Simulation summary

A (110) slab of ScAuAg intermetallic [I4mm] (9.9 Å film) was studied in r2SCAN+SOC, where its electronic DOS in a window of about ±0.2 eV centered on the Fermi energy equals 0.575 states/eV per atom.

A neutral Ag-on-Zn antisite defect (AgZn) (next to 12 Zn) in HfAgZn14 intermetallic [Amm2] (32-atom cell) was studied in hybrid DFT (HSE06), where its electronic DOS in a window of about ±0.4 eV centered on the Fermi energy equals 0.241 states/eV per atom.

Within DFT (r2SCAN), MgTl2SnS4 (magnesium thallium tin sulfide) [I-42m] is found to have a lattice parameter a of 7.909 Å and a lattice constant c of 6.567 Å.

A (100) slab of SnTaO3 (tin tantalum oxide) [C2] (5.2 Å film) was studied in r2SCAN+D3(BJ)-ATM, where its EA equals 4.31 eV.